According to DFT (PBE), SrCaCu2Sb2 [P-3m1] (under uniaxial strain of +1% in the [0001] direction) has an average transverse strain of -0.160 %.

According to DFT (PBE), Ti4MoC5 [R-3m] (under uniaxial strain of +1% in the [0001] direction) has an average transverse strain of -0.220 %.

According to r2SCAN meta-GGA, Ti9Nb [P-6m2] (under uniaxial strain of +3% in the [0001] direction) has an average transverse strain of -0.812 %.

According to DFT (PBEsol), CoNiTi2O6 [R3] (under uniaxial strain of +1.5% in the [0001] direction) has an average transverse strain of -0.392 %.

According to r2SCAN meta-GGA, ZrTi2Nb2N5 [R3m] (under uniaxial strain of -2.4% in the [0001] direction) has an average transverse strain of 0.894 %.

According to PBE+D3(BJ), Ti2VS2Se4 [P3m1] (under uniaxial strain of -0.75% in the [1-100] direction) has an average transverse strain of 0.168 %.

At the DFT (PBEsol) level, GeSi7C7Sn [P3m1] (-1% uniaxial strain along [0001]) shows an average transverse strain of 0.229 %.

At the DFT (PBEsol) level, high quartz (silica) (under uniaxial strain of +0.75% in the [1-100] direction) shows an average transverse strain of -0.247 %.

According to DFT (PBEsol), NaMnSb [P4/nmm] (under uniaxial strain of +1% in the [110] direction) has an average transverse strain of -0.258 %.

According to DFT (PBE), PtNiAl3 [P3m1] (under uniaxial strain of +0.8% in the [1-100] direction) has an average transverse strain of -0.215 %.

At the DFT (PBEsol) level, Ru2HgSi [P4/mmm] (+1.2% uniaxial strain along [110]) shows an average transverse strain of -0.412 %.

At the r2SCAN meta-GGA level, 10H-silicon carbide [P3m1] (under uniaxial strain of +2.4% in the [1-100] direction) shows an average transverse strain of -0.301 %.

At the DFT (PBE) level, rutile germania [P42/mnm] (under uniaxial strain of -3% in the [001] direction) shows an average transverse strain of 1.165 %.

At the PBE+D3(BJ) level, Hf4S2Se3Te3 [P3m1] (-2% uniaxial strain along [1-100]) shows an average transverse strain of 0.380 %.

At the PBE+D3(BJ) level, TaMoS3Se [P-3m1] (+1.2% uniaxial strain along [11-20]) shows an average transverse strain of -0.244 %.

At the DFT (PBEsol) level, σ-Ta2Al [P42/mnm] (under uniaxial strain of -0.5% in the [110] direction) shows an average transverse strain of 0.133 %.